Computed values

ordered Cd0.5Zn0.5Se0.5Te0.5 [I212121, no. 24], pressure: 4 GPa by HSE06 → calculated direct band gap 1.755 eV
CoIr3Sb4Te4 [R3, no. 146], biaxially strained by -1.2% in the (0001) plane by PET-OMat-S (machine-learned potential) (remark: without LO-TO splitting) → highest phonon wavenumber at q = 0 (without LO–TO splitting) 231 cm-1
ordered In0.25Al0.75P0.5Sb0.5 [R3m, no. 160], biaxially strained by +1% in the (0001) plane by HSE06 → lattice parameter along the a axis 4.235 angstrom, cell parameter along the c axis 40.81 angstrom, mass density 3.940 g/cc, average distance from each atom to its closest neighbor 2.490 angstrom, minimum first-shell coordination distance d_min of Al 2.359 angstrom, d_max from Al to its first coordination shell 2.657 angstrom
Cd3SnSe4 [I-42m, no. 121] by LDA → calculated energy band gap 0.75 eV
Al4AsP3 [Pmm2] by PBEsol → E_f -0.54 eV per atom
CaO2 [Immm] by HSE06 → volume 12.8 A^3/atom
Bi4Se2S [R-3m] by rVV10 → calculated energy band gap 0.00 eV
ordered Al0.5Ga1.5SSe2 [Cm, no. 8] by LAK (remark: doubtful: it includes the strain energy of another functional's geometry) → E_f -0.81 eV per atom
Cs2Ti2O5 [C2/m, no. 12] by PBEsol → GH 30.05 GPa, Young's modulus (Voigt–Reuss–Hill average) 76.91 GPa, polycrystalline Poisson's ratio ν (Hill average) 0.280, longitudinal sound speed in the polycrystalline material 4.602 km/s, transverse elastic wave velocity in the polycrystal 2.544 km/s
Zr2RuZn [P4/mmm, no. 123], using the Ti2RuZn cell parameters by PBEsol → D(E) averaged from about 0.2 eV below to about 0.2 eV above EF 0.448 states/eV per atom, average Fermi velocity 3.988 10⁵ m/s, direction-averaged Drude plasma frequency 4.657 eV, ωp (basal plane) 4.899 eV, bare c-axis plasma frequency ωp,c 4.130 eV, ρ × λ (directional average) 12.91 10⁻¹⁶ Ω m²
Zr3MnO [Pm-3m, no. 221] by PBEsol+DMFT → highest long-lived on-site d-electron moment in the paramagnetic (PM) phase 3.593 μ_B, largest instantaneous d-shell magnetic moment 3.746 μ_B
CsAuC2 [P42/mmc, no. 131] by r2SCAN+SOC → E_f 0.05 eV per atom
ThOHI [R-3m, no. 166] by LDA → E_f -2.43 eV per atom
Ge [Pbam, no. 55] by HSE06 → calculated energy band gap 0.93 eV
Pb2SnSTe2 [P3m1, no. 156] by CHGNet 0.3.0 (machine-learned potential) (remark: without LO-TO splitting) → highest phonon wavenumber at q = 0 (without LO–TO splitting) 145 cm-1
InGa3NP2As [Pmm2], -1.5% biaxial strain in the (001) plane by GW (G0W0 from r2SCAN) → calculated direct band gap 0.633 eV
Ba2MgB2O6 [C2/m, no. 12], using the Sr2MgB2O6 cell parameters by DD-r2SCANH → calculated energy band gap 8.65 eV
BaPt3 [R-3m, no. 166] by r2SCAN → calculated energy band gap 0.00 eV
In7Sn2 [P-31m, no. 162], biaxially strained by -0.8% in the (11-20) plane by r2SCAN+SOC → E_strained − E_unstrained 0.592 meV atom⁻¹, ⟨σ∥⟩ (tension positive) -0.537 GPa
SrCa2O3 [P-3m1] by r2SCAN → wavenumber of the lowest-lying optical phonon at the Brillouin zone centre (negative if imaginary) 121.3 cm-1, isotropic average of the lattice thermal conductivity tensor at 300 K 9.745 W/m-K, phonon thermal conductivity κph in the plane normal to c at 300 K 10.34 W/m-K, κph ∥ c at 300 K 8.556 W/m-K, average lattice thermal conductivity of the isotopically pure crystal at 300 K 9.840 W/m-K
Fe2PtPd [P4/mmm, no. 123] by r2SCAN → lattice parameter along the a axis 3.857 angstrom, cell parameter along the c axis 3.710 angstrom, mass density 12.43 g/cc, average distance from each atom to its closest neighbor 2.676 angstrom
Zr2O [P42/mnm, no. 136] by r2SCAN → D(E) averaged from about 0.2 eV below to about 0.2 eV above EF 0.472 states/eV per atom, direction-averaged Drude plasma frequency 3.971 eV, ωp (basal plane) 3.962 eV, bare c-axis plasma frequency ωp,c 3.990 eV, ρ × λ (directional average) 14.71 10⁻¹⁶ Ω m², in-plane ρλ product 14.91 10⁻¹⁶ Ω m²
ZrTeHBr [R3m, no. 160] by r2SCAN+D3(BJ) → E_f -1.21 eV per atom
Ba2Sn3O8 [C2/m, no. 12], biaxially strained by -0.75% in the (001) plane by PBEsol → E_strained − E_unstrained 0.720 meV atom⁻¹, ⟨σ∥⟩ (tension positive) -0.954 GPa
Cs2Rb2AuI3 [Cmmm, no. 65] by rMS-RPBEl → effective mass of electrons 0.94 mₑ
ordered Mg0.25Zn0.75Se [P3m1, no. 156] by BLYP → volume 25.8 A^3/atom
InSn [P-6m2, no. 187] by r2SCAN → D(E) averaged from about 0.2 eV below to about 0.2 eV above EF 0.523 states/eV per atom, average Fermi velocity 12.53 10⁵ m/s, direction-averaged Drude plasma frequency 10.12 eV, ωp (basal plane) 10.20 eV, bare c-axis plasma frequency ωp,c 9.964 eV, ρ × λ (directional average) 7.078 10⁻¹⁶ Ω m²
ordered MgHf1.5Zr0.5In3 [I4mm, no. 107] by r2SCAN → volume 21.8 A^3/atom
SnZr3STe7 [P3m1, no. 156] by M06-SX → calculated energy band gap 0.00 eV
Ti2AlSiGe [Imm2, no. 44] by r2SCAN (remark: without LO-TO splitting) → highest phonon wavenumber at q = 0 (without LO–TO splitting) 460 cm-1
KYTe2 [P-3m1, no. 164] by PET-OMat-S (machine-learned potential) → bulk modulus K 27 GPa
ordered Cd0.5Hg0.25Zn0.25Te [P-4m2, no. 115] by r2SCAN → E_f -0.46 eV per atom